Computed values

Calculations on orthorhombic HfZr$_2$C (Cmmm) with LAK yield an electronic density of states near the Fermi level (within about 0.2 eV) of 0.511 states/eV per atom and a mean carrier speed at the Fermi energy of 4.338 10⁵ m/s.
Calculations on Ti2Ru3RhAl2 (I-4m2) with LDA yield an electronic density of states near the Fermi level (within about 0.2 eV) of 0.490 states/eV per atom.
Calculations on trigonal ordered ZrS$_{1.5}$Te$_{0.5}$ (P3m1) (on the lattice of Pt2S3Te) with AM05+SOC yield an electronic density of states near the Fermi level (within about 0.2 eV) of 0.261 states/eV per atom.
Calculations on cubic Pt$_7$Pd (Fm$\bar{3}$m) with HSE yield an electronic density of states near the Fermi level (within about 0.2 eV) of 1.190 states/eV per atom.
Calculations on tetragonal Ta$_2$NbIn (P4/mmm) with OFR2 yield an electronic density of states near the Fermi level (within about 0.2 eV) of 0.554 states/eV per atom.
With r²SCAN, we obtain for cubic TiCu$_2$Zn (Fm$\bar{3}$m) an electronic density of states near the Fermi level (within about 0.2 eV) of 0.409 states/eV per atom, a mean carrier speed at the Fermi energy of 4.562 10⁵ m/s, a direction-averaged Drude plasma frequency of 4.243 eV and a ρ × λ (directional average) of 13.68 10⁻¹⁶ Ω m².
With HSE, we obtain for tetragonal Nb$_4$TiMo$_3$ (P4/mmm) an electronic density of states near the Fermi level (within about 0.2 eV) of 0.847 states/eV per atom.
With HISS, we obtain for orthorhombic AuAg$_4$ (Immm) an electronic density of states near the Fermi level (within about 0.2 eV) of 0.203 states/eV per atom.
Calculations on orthorhombic ScRhPtAu (Pmmm) with rev-vdW-DF2 yield an electronic density of states near the Fermi level (within about 0.2 eV) of 0.814 states/eV per atom and a mean carrier speed at the Fermi energy of 3.228 10⁵ m/s.
Calculations on tetragonal Nb$_2$Ru$_3$In (P4/mmm) with GGA-PBEsol yield an electronic density of states near the Fermi level (within about 0.2 eV) of 0.786 states/eV per atom, a direction-averaged Drude plasma frequency of 3.292 eV, an intraband plasma frequency ω$_p$ (E ∥ ab) of 3.963 eV, a free-carrier plasma energy in the c direction of 1.046 eV, a ρ × λ (directional average) of 14.77 10⁻¹⁶ Ω m² and a basal-plane resistivity scaling figure of merit (ρ$_{0λ}$) of 10.34 10⁻¹⁶ Ω m².
With r²SCAN, we obtain for orthorhombic HfWB$_2$ (Amm2) an electronic density of states near the Fermi level (within about 0.2 eV) of 0.155 states/eV per atom, a mean carrier speed at the Fermi energy of 5.228 10⁵ m/s, a direction-averaged Drude plasma frequency of 3.320 eV and a ρ × λ (directional average) of 27.14 10⁻¹⁶ Ω m².
With r²SCAN+D4, we obtain for cubic Cu$_3$SbSe$_4$ (P$\bar{4}$3m) an electronic density of states near the Fermi level (within about 0.2 eV) of 0.306 states/eV per atom.